At the r2SCAN+rVV10 level, one CO molecule in hydrogenated a-SiCN containing 39 atom % H (Si36N22C28H54 supercell) (at one cell's bottleneck, in a ring of 12 Si, 5 C and 7 N atoms, centred 1.38 Å from the nearest atom of the undisturbed glass, closest contact C to H 2.02 Å, at the transition state) (remark: the glass is a bond-switching model; for the intact gas, which may also react with the glass) shows a highest harmonic frequency from the guest-only partial Hessian of 2140 cm-1, a guest harm. vib. freq. (2nd highest, glass fixed) of 290 cm-1, a harmonic vibrational frequency of the guest's 3rd highest mode with the glass atoms frozen of 230 cm-1, a 4th highest harmonic vibrational wavenumber of the guest in the rigid glass of 200 cm-1 and a 5th highest harmonic vibrational wavenumber of the guest in the rigid glass of 180 cm-1.
At the r2SCAN+rVV10 level, one N2 molecule in glassy HfO2 (solute at rest in its lowest-energy site in one amorphous cell, centred 2.18 Å from the nearest atom of the solute-free host, minimum solute–host separation r(N–O) = 2.34 Å) (remark: a learned potential made the glass; for the intact gas, which may also react with the glass) shows a highest harmonic frequency from the guest-only partial Hessian of 2420 cm-1, a guest harm. vib. freq. (2nd highest, glass fixed) of 370 cm-1, a harmonic vibrational frequency of the guest's 3rd highest mode with the glass atoms frozen of 320 cm-1, a 4th highest harmonic vibrational wavenumber of the guest in the rigid glass of 260 cm-1, a 5th highest harmonic vibrational wavenumber of the guest in the rigid glass of 210 cm-1 and a 6th highest harmonic vibrational wavenumber of the guest in the rigid glass of 190 cm-1.